DFT results

At the GGA-PBEsol level, BiInTi<sub>6</sub> [P-6m2] (remark: doubtful: the cell and its end members may not have kept one structure) shows a ΔE<sub>mix</sub> vs. P63/mmc Ti<sub>3</sub>In and P63/mmc Ti<sub>3</sub>Bi of -7.009 meV atom⁻¹.